Calculated properties

Crystal  Symmetry  System  Functional  Remark  Result  measured
TlNiO3  Pnma  (001) surface, 7.8 Å film  PET-OMat-S (machine-learned potential)  -  surface energy γ 0.87 J m-2  -
Pt2Cu3  C2/m  neutral C interstitial, 30-atom cell, Cu-rich  HSE06 hybrid DFT  doubtful: it includes the strain energy of another functional's geometry  ΔE$_f$ 2.54 eV  -
LaRh  P21/m  -  MACE-MPA-0 (machine-learned potential)  -  compression modulus 77 GPa  -
CrRu2  C2/m  -  MACE-MPA-0 (machine-learned potential)  -  lowest ω$_{opt}$(Γ) (< 0 if imaginary) 115.7 cm-1  -
tetragonal K$_2$Na$_2$OBr$_2$  I4/mmm  -  DFT (PBEsol)  -  effective mass of electrons 0.36 m₀  -
HfZr2TiS8  P1  -  rVV10  doubtful: it relaxed to a cell whose proportions differ from the given one's by over 8%  theoretical width of the largest electronic gap close to E$_F$ 0.428 eV; theoretical energy of the lowest unoccupied state relative to the highest occupied state 0.428 eV  -
HgGa4As4S  R3m  -  HSE06 hybrid DFT  -  volume 23.4 Å3/atom  -
monoclinic CuAl$_2$Se$_3$I  Cm  -  mBEEF  doubtful: it includes the strain energy of another functional's geometry  heat of formation -0.78 eV atom⁻¹  -
monoclinic zirconium ruthenium silicide (Zr$_3$Ru$_2$Si$_4$)  C2/m  (010) surface, 6.0 Å thick layer  DFT (PBEsol)  -  surface energy γ 2.25 J m-2  -
tetragonal intermetallic Hf$_5$Ru$_4$Zn(101) surface  P4/mmm  12.6 Å thick layer  DFT (PBEsol)  -  surface energy γ 2.87 J m-2  -
Mo2Rh5Co  Amm2  neutral Mo-on-Rh antisite (site 2 of 3), 32-atom cell  HISS  -  net magnetic moment of the simulation cell (spin only) 8.985 Bohr magnetons; largest local spin magnetic moment μ$_{spin}$ 2.354 Bohr magnetons  -
hexagonal indium gallium germanide (In$_3$Ga$_4$Ge$_2$)  P-62m  (10-10) surface, 6.3 Å thick layer  r2SCAN meta-GGA  -  workfunction 4.20 eV  -
triclinic In$_8$N$_4$P$_2$SbAs  P1  -  DFT (PBEsol)  -  heat of formation 0.15 eV atom⁻¹  -
rhombohedral AsP  R-3m  2D form, 1L  HSEsol  doubtful: this k-mesh is coarse for a metal  valence band maximum below the vacuum level 6.12 eV  -
monoclinic Ga$_6$N$_3$P$_2$As  Pm  Li$_\text{i}^{0}$ defect, 24-atom simulation cell, with respect to the elemental phases  HSE06 hybrid DFT  doubtful: it includes the strain energy of another functional's geometry  ΔE$_f$ 0.64 eV  -
tetragonal intermetallic MgZr$_2$Au$_3$  P4/mmm  -  r2SCAN meta-GGA  -  length of lattice vector a 3.146 Å; cell parameter along the c axis 11.43 Å; crystallographic density D$_x$ 11.70 g/cm^3; mean nearest-neighbour distance 2.905 Å; closest atom–atom distance 2.834 Å  -
hexagonal titanium copper silicide (Ti$_2$Cu$_3$Si)  P6$_3$/mmc  -  DFT (PBEsol)  without LO-TO splitting  highest-frequency Γ mode without LO–TO splitting 410 cm-1  -
tetragonal intermetallic MnCo$_3$Ga$_4$(110) surface  P4/mmm  3.9 Å thick layer  HSE06 hybrid DFT  -  theoretical band-gap energy 0.00 eV  -
Mn2Co2SiGe  P-6m2  (11-20) surface, 4.0 Å film  DFT (PBEsol)  -  workfunction 4.70 eV  -
In3Al3PAs5  P1  neutral As-on-In antisite (site 2 of 3), 36-atom cell, from the pure elements  r2SCAN meta-GGA  -  ΔE$_f$ 2.14 eV  -
wolframite-type NiMoO$_4$(001) surface  -  9.7 Å thick layer  DFT-LDA  not the ground state  largest local spin magnetic moment μ$_{spin}$ 1.481 Bohr magnetons  -
rhombohedral Ba$_4$N$_2$HBr(11-20) surface  R-3m  4.0 Å thick layer  r²SCAN+D3(BJ)-ATM  -  valence band maximum below the vacuum level 2.18 eV  -
tetragonal intermetallic Pu$_2$Rh$_2$In(100) surface  P4/mbm  11.1 Å thick layer  r2SCAN meta-GGA  -  workfunction 2.99 eV  -
γ-MnO2  C2/m  (001) surface, 15.0 Å film  HSE06 hybrid DFT  not the ground state  theoretical band-gap energy 1.64 eV  bulk MnO2 (phase not stated): band gap 0.25 eV